Q: What does DFT (r2SCAN) give for AuBa6PdRh2 (R3)?
A: The shear modulus G is 8.8 GPa, the E-modulus is 23.6 GPa, the Poisson coefficient is 0.35, the mass density is 5.69 g cm⁻³, the bulk modulus is 25.4 GPa and the elastic anisotropy index Aᵁ is 0.20.

Q: What does DFT (r2SCAN) give for NiPdRuTa (Pmmm)?
A: The shear modulus G is 120 GPa, the E-modulus is 310 GPa, the Poisson coefficient is 0.29, the mass density is 13.3 g cm⁻³, the bulk modulus is 250 GPa and the elastic anisotropy index Aᵁ is 0.75.

Q: What does DFT (r2SCAN) give for BaHf2O5 (C2/m)?
A: The shear modulus G is 60.5 GPa, the E-modulus is 157 GPa, the Poisson coefficient is 0.30, the mass density is 7.99 g cm⁻³, the bulk modulus is 126 GPa and the elastic anisotropy index Aᵁ is 0.63.

Task: estimate the DFT (r2SCAN) result for Cr4Cu2MgS8 (R-3m).
Answer: shear modulus G 54.7 GPa, E-modulus 138 GPa, Poisson coefficient 0.26, mass density 4.06 g cm⁻³, bulk modulus 96.5 GPa and elastic anisotropy index Aᵁ 0.13

Q: What does r²SCAN+U give for NiO4Te (P2_1/c)?
A: The shear modulus G is 93.2 GPa, the E-modulus is 235 GPa, the Poisson coefficient is 0.26, the mass density is 6.29 g cm⁻³, the bulk modulus is 159 GPa and the elastic anisotropy index Aᵁ is 1.5.

Task: estimate the r²SCAN+rVV10 result for Ga2AlTe3 (C2/m).
Answer: shear modulus G 14.5 GPa, E-modulus 35.9 GPa, Poisson coefficient 0.24, mass density 4.94 g cm⁻³, bulk modulus 19.1 GPa and elastic anisotropy index Aᵁ 2.6

Task: estimate the r²SCAN+rVV10 result for C14H16MnN2O6 (P2_1/c).
Answer: shear modulus G 7.0 GPa, E-modulus 18.9 GPa, Poisson coefficient 0.34, mass density 1.69 g cm⁻³, bulk modulus 16.4 GPa and elastic anisotropy index Aᵁ 1.8

Task: estimate the DFT (r2SCAN) result for elpasolite F6NaRb2Y.
Answer: shear modulus G 22.8 GPa, E-modulus 57.7 GPa, Poisson coefficient 0.26, mass density 3.83 g cm⁻³, bulk modulus 40.9 GPa and elastic anisotropy index Aᵁ 0.31

Q: What does DFT (r2SCAN) give for AsS5Y6 (C2/m)?
A: The shear modulus G is 51.3 GPa, the E-modulus is 130 GPa, the Poisson coefficient is 0.27, the mass density is 4.90 g cm⁻³, the bulk modulus is 95.6 GPa and the elastic anisotropy index Aᵁ is 1.8.

Q: What does DFT (r2SCAN) give for Y-124 (Ba2YCu4O8) (Cmmm)?
A: The shear modulus G is 50.3 GPa, the E-modulus is 132 GPa, the Poisson coefficient is 0.31, the mass density is 6.15 g cm⁻³, the bulk modulus is 112 GPa and the elastic anisotropy index Aᵁ is 1.9.
In the lab, it shows a density of 6.1 g/cm³ and a bulk modulus of 118 GPa (powder, neutron diffraction).

Task: estimate the DFT (r2SCAN) result for NiPt5 (P4/mmm).
Answer: shear modulus G 80.6 GPa, E-modulus 219 GPa, Poisson coefficient 0.36, mass density 19.6 g cm⁻³, bulk modulus 255 GPa and elastic anisotropy index Aᵁ 0.45

Q: What does r²SCAN+rVV10 give for O14P4Sn3 (P-1)?
A: The shear modulus G is 31.1 GPa, the E-modulus is 76.4 GPa, the Poisson coefficient is 0.23, the mass density is 3.68 g cm⁻³, the bulk modulus is 43.9 GPa and the elastic anisotropy index Aᵁ is 0.93.

Q: What does DFT (r2SCAN) give for Ba5LaPt4 (C2/m)?
A: The shear modulus G is 12.4 GPa, the E-modulus is 32.1 GPa, the Poisson coefficient is 0.29, the mass density is 7.03 g cm⁻³, the bulk modulus is 25.0 GPa and the elastic anisotropy index Aᵁ is 0.50.

Q: What does DFT (r2SCAN) give for La2MgCu (P4/mmm)?
A: The shear modulus G is 16.4 GPa, the E-modulus is 43.4 GPa, the Poisson coefficient is 0.33, the mass density is 5.47 g cm⁻³, the bulk modulus is 41.0 GPa and the elastic anisotropy index Aᵁ is 1.5.

Q: What does DFT (r2SCAN) give for AuPb2 (I4/mcm)?
A: The shear modulus G is 11.6 GPa, the E-modulus is 32.8 GPa, the Poisson coefficient is 0.41, the mass density is 12.9 g cm⁻³, the bulk modulus is 62.9 GPa and the elastic anisotropy index Aᵁ is 0.05.

Q: What does DFT (r2SCAN) give for PdSnZr4 (P4/mcc)?
A: The shear modulus G is 36.5 GPa, the E-modulus is 99.1 GPa, the Poisson coefficient is 0.36, the mass density is 7.54 g cm⁻³, the bulk modulus is 118 GPa and the elastic anisotropy index Aᵁ is 1.5.